Computed values

[hybrid DFT (HSE06)] zinc-blende GaAs (space group F-43m), Ga on As's site next to Te on As's site, charge 0, spin 1/2, about Cs symmetry, nucleus: As with 4 Ga at 2.46 to 2.47 Å, 3.99 Å from the atom with the most spin (remark: the isotropic part lacks core polarization; in a test radical the isotropic part was over 25% off the all-electron value): smallest-magnitude principal value of the ⁷⁵As hyperfine tensor = 30.0 MHz, ⁷⁵As principal hyperfine coupling constant of intermediate magnitude = 33.3 MHz, ⁷⁵As A-tensor principal value A3 (ordered by increasing magnitude) = 102 MHz